crystal  symmetry  functional  bulk elastic modulus [GPa]
Na2InBi  Fm-3m  r2SCAN  26